First-principles data

Substitutional Y on the Hf site complexed with a Cu interstitial defect in monoclinic HfO₂ (space group P2₁/c, no. 14) (charge +1, spin 1/2, about C1 symmetry, nucleus: Cu with 4 O at 1.90 to 1.92 Å and 2 Hf at 2.55 Å, part of the defect and with the most spin) was studied in PBEsol on HSE06 geometries (remark: transition-metal guests' couplings missed their lab check; the orbital term is left out, and may be large), where its anisotropic part (A∥ − A_iso)/2 of the ⁶³Cu hyperfine interaction equals -202 MHz. polar orthorhombic ZrO₂ (space group Pca2_1) with 6.25% of the cations replaced by V and 3.12% of the anions replaced by N (stress-free, one quasi-random Zr30V2O62N2 cell, lowest unconstrained path found for polarization reversal in 32 formula units) was studied in LDA (remark: not checked against measurements), where its polarization reversal barrier equals 20.6 meV per formula unit. Within r2SCAN, a Zn atom (neighbours O at 1.98, 1.99 and 2.00 Å; H at 1.61 Å; nearest metal Zn at 2.71 Å; 1.61 Å from the defect) at interstitial H (charge -1; as H on metal; nearest metals Zn at 1.6 Å, In at 1.9 Å, In at 3.1 Å, In at 3.3 Å and Zn at 3.5 Å) in In-Ga-Zn oxide (amorphous, 2:1:3 metal atomic ratio) (remark: such values missed their lab check; a learned potential made the glass; usually not the lowest form at this charge) is found to have a nuclear quadrupole coupling constant C_Q of ⁶⁷Zn of -11.9 MHz and a ηQ of 0.64. the gas-phase reaction GeH₄ + (CH₃)₃CNH₂ → GeH₃NHC(CH₃)₃ + H₂ was studied in r2SCAN-D4//ωB97X-D3(BJ) (remark: the same calculation in ωB97M-V missed its lab check on activation energies), where its H(TS) − H(separated reactants) at 298 K on the singlet (S = 0) surface equals 179.9 kJ/mol. Within r2SCAN, an O atom (bonded to 1 In and 3 Zn; 3.04 Å from the defect) at interstitial H (charge +1; as a hydroxyl; nearest metals Zn at 2.3 Å, Zn at 2.5 Å, Zn at 2.5 Å, In at 2.6 Å and Zn at 2.7 Å) in amorphous In-Zn oxide (In:Zn = 1:2) (remark: such values missed their lab check; a learned potential made the glass) is found to have a ¹⁷O NMR quadrupolar coupling parameter C_Q of -2.52 MHz and a ηQ of 0.83. Within PBEsol on r2SCAN geometries, Au impurity in orthorhombic RhSi (space group Pnma, no. 62) (rich limits set by the pure elements or spontaneous vacancies, ignoring other compounds) (remark: not checked against measurements) is found to have an activation energy for interstitial diffusion at equilibrium under Rh-rich conditions, referenced to the most stable site of 3.10 eV and an activation energy for interstitial diffusion at equilibrium under Si-rich conditions, referenced to the most stable site of 4.77 eV. the decomposition of CH₃CCH₃* into CH₃CCH₂* and H* over Ni/Si-terminated NiSi(010) (lattice constants ordered b < a < c) was studied in harmonic transition-state theory on rev-vdW-DF2 (remark: this method missed its lab check on barriers; the barrier may be too low, as DFT didn't follow the whole path), where its log10(k1/s⁻¹), forward step, T = 200 °C equals 4.2, its log10(k1/s⁻¹), forward step, T = 300 °C equals 5.7, its log10(k1/s⁻¹), forward step, T = 400 °C equals 6.7 and its log10 of the reverse rate constant in s⁻¹ at 300 °C, per site at unit coverages equals 5.5. Within HSE06, a H interstitial defect in InP (charge 0, spin 1/2, about C3v symmetry) (remark: this charge is never the stable one) is found to have a total spin population on the H atoms of 0.12 electrons, a total spin population on the In atoms of 0.50 electrons and a total spin population on the P atoms of 0.38 electrons. the aqueous conversion of [Ru(OH)₄(H₂O)₂] and C₃H₄O₄ into [RuO(C₃H₂O₄)(H₂O)₃] with elimination of 2 H₂O (ligand, in any protonation state: malonate) was studied in ωB97M-V/SMD//B3LYP-D4 with 12 explicit outer waters (remark: not checked against measurements, and ωB97M-V/SMD's mean absolute error on binding constants is 2.5 log units), where its log10(Keq) at T = 25 °C equals 7.0 and its standard reaction free energy ΔG° at 25 °C equals -40.2 kJ/mol. the isolated Fe adatom on Pd(111) at an A step (square microfacet) was studied in transition-state theory on PBEsol (remark: the same calculation in r2SCAN+rVV10 missed its lab check on barriers; the adatom is metastable, as it's lower once it enters or rearranges the surface; the prefactor is assumed, and may be tenfold off; only a scale, as the barrier is under 3 kT), where its exchange rate per path for step descent at 250 °C equals 2.5e+11 s⁻¹ and its exchange rate per path for step descent at 400 °C equals 4.4e+11 s⁻¹. Within RPBE, C diffusion along the coincidence interface of Cu(111) with Al-terminated α-Al2O3(0001) (matched at 13:4 surface cells, rotated by 13.9°, Al2O3 strained by -4.2% and -4.2%) (remark: the same calculation in r2SCAN missed its lab check; an idealized interface; the cell's two interfaces act on each other across the thin layer) is found to have an activation energy for diffusion along [1̄01] (including any defect formation energy) of 0.75 eV and an activation energy for diffusion along [12̄1] (including any defect formation energy) of 0.75 eV. CC(O)CO adsorbed on Ir(100) was studied in optB88-vdW//rev-vdW-DF2 (remark: the same calculation in rev-vdW-DF2 missed its lab check), where its formation energy E_f with respect to gaseous CH₄, H₂O and H₂ equals 4.40 eV. the pre-reactive complex of the gas-phase protonolysis reaction WOF₄ + CH₃CH(CH₃)OH -> WO(CH₃CH(CH₃)O)F₃ + HF (singlet) was studied in ωB97X-D3(BJ), where its W–F distance (bond broken in the reaction) equals 1.87 angstrom, its W–F Mayer BO (bond cleaved in the reaction) equals 0.97, its H–O distance (bond broken in the reaction) equals 0.97 angstrom, its H–O Mayer BO (bond cleaved in the reaction) equals 0.94, its r(W–O) for the bond made in the reaction equals 2.33 angstrom and its Mayer bond index of the W-O bond that the reaction creates equals 0.26. Within r2SCAN+rVV10//rev-vdW-DF2, the dissociation of adsorbed SiCl₂N(CH₃)₂ to adsorbed N(CH₃)₂ and SiCl₂ on Sc/Si-terminated ScSi(010) (c < a < b setting) (remark: the same calculation in rev-vdW-DF2 missed its lab check; further bonds break past the saddle) is found to have an activation barrier relative to the adsorbed reactant of 0.98 eV. Within RPBE-D3//r2SCAN+rVV10, atomic N adsorbed on Si(111), with one F on each top Si atom (coverage 0.87 per nm²) (remark: not checked against measurements; an idealized termination) is found to have an adsorption energy, defined as E(adsorbate/surface) − E(surface) − E(free adsorbate) of -4.06 eV and an Ead referenced to 0.5 N₂ of 1.00 eV. interstitial P beneath the mixed Si/Ti-terminated (131) surface of C54 TiSi₂ (axes a < b < c, 1.4 P atoms/nm², most stable site 2.15 to 4.3 Å deep) was studied in RPBE on rescaled rev-vdW-DF2 geometries (remark: the same calculation in rev-vdW-DF2 missed its lab check on pure metals; metastable, as a structure with a displaced host atom lies over 1 eV lower), where its reaction energy ΔE for PH₃(g) → absorbed P + 3/2 H₂(g) (ΔE < 0 exothermic) equals 2.74 eV and its energy referenced to phosphorus adsorbed on the surface equals 4.10 eV. Within r2SCAN+rVV10//rev-vdW-DF2, the reaction H2* + Cl* → HCl* + H* on Al-terminated Al3Ta(110) precovered with 8.6 Cl per nm² (1.4 nm² cell) (remark: the same calculation in rev-vdW-DF2 missed its lab check on clean surfaces' barriers; the layer has a lower arrangement that the search missed; the surface itself rearranges; may include a further rebuilding of the surface) is found to have a transition-state energy relative to that on the clean surface, both referenced to the gas phase of 0.89 eV. Within PBEsol, rock-salt ZnO with 4 Be for Zn in 16 formula units (one quasi-random cell, stress-free, space group P1, pseudocubic axes a ≤ b ≤ c) (remark: the same calculation in r2SCAN+rVV10 missed its lab check; the rock-salt cell is probably only metastable; the rock-salt cell is far from its ideal form; functionals give different forms of the rock-salt cell) is found to have a soft-mode wavenumber along a of 54 cm^-1, a b-axis soft-mode frequency of 66 cm^-1, a soft phonon frequency for polarization along c of 54 cm^-1, a soft-mode fraction of the ionic dielectric tensor component ε_ion,aa of 0.17, a Δε_soft/ε_ion along b of 0.31 and a fractional soft-mode contribution to ε_ion along c of 0.15. An O atom (bonded to 2 Al at 1.81 to 1.92 Å and 2 Zn at 1.98 to 2.17 Å; 3.4 Å from the defect's centre; at the interface) at N on O's site with added H (charge 0; 1.7 Å into the amorphous InGaZn4O7 from the interface) in a stack of amorphous InGaZn₄O₇ capped with amorphous Al₂O₃ was studied in PBEsol ΔSCF on HSE06 geometries (remark: atoms' shifts narrowly missed their lab check; one small model of the interface), where its ΔEB(O 1s) relative to the same atom in the defect-free system equals 0.10 eV, its O 1s initial-state shift referenced to the same atom without the defect equals 0.08 eV and its core-hole screening contribution to the O 1s shift with respect to the same atom in the absence of the defect equals 0.02 eV. An O atom (bonded to 1 In, 1 Ga and 2 Zn; 3.51 Å from the defect) at an O vacancy (charge +2; the missing O was bonded to 2 In and 1 Zn; nearest metals In at 2.3 Å, Zn at 2.6 Å, Zn at 2.8 Å, In at 2.9 Å and Zn at 3.2 Å) in In-Ga-Zn oxide (amorphous, 2:1:2 metal atomic ratio) was studied in r2SCAN (remark: not checked against measurements; a learned potential made the glass; without the cell's charged background, about 0.2 eV higher per unit of positive charge; with the core hole its sign may differ), where its ΔEB(O 1s, initial state) with respect to the pristine-film O average equals 0.70 eV and its initial-state O 1s core-level binding energy shift relative to the same atom in the defect-free structure equals 0.31 eV. Within HSE06, a vacant O site near the interface of the HfO₂/SiO₂ stack on the (110) face of Si (1.2 Å into the amorphous SiO2 from interface 1, the upper (110) face of Si against SiO2, at a site bonded to 2 Si) (remark: one site in one model; shallow levels aren't counted; the defect moves or rebonds away from this site) is found to have a Fermi-level-independent charge state within the band gap of Si of 0.00 e. Within r2SCAN ΔSCF on r2SCAN+rVV10 geometries, a surface Ti atom (bonded to 9 Ti, and to S of the adsorbate; 0.2 Å above the adsorbate-free surface's top heavy atom; one of 2 alike) beside reacted EtSH (split into C2H5S (on Ti) and H (on Ti)) on clean Ti(0001) (coverage 0.84 per nm²) (remark: its lab check passed, but had no case like this; other products may be lower) is found to have a Ti 2p3/2 BE (vs. EF, one-point calibration to experiment) of 453.82 eV, a Ti 2p3/2 BE shift from the substrate signal of 0.09 eV, an initial-state contribution to the Ti 2p3/2 core-level shift relative to the substrate peak of 0.30 eV and a core-hole screening contribution to the Ti 2p3/2 BE shift relative to the substrate signal of -0.21 eV. Cu migration by the vacancy mechanism in IrAl (space group Pm-3m) (on Al's site, paired with a vacancy of Al) was studied in RPBE on r2SCAN geometries (remark: not checked against measurements; an upper bound; activation energies built on it missed their lab check), where its 3D migration barrier equals 2.18 eV and its E_saddle,max (solute hops) − E_min (solute–vacancy pair) equals 2.08 eV. Within PBEsol at r2SCAN's lattice, substitutional B on the Ga site complexed with interstitial Ga in GaN (charge +1, Cs symmetry, local vibrational mode: the highest of 2, mainly a stretch of N-B) is found to have a harmonic frequency ω of 1745 cm^-1.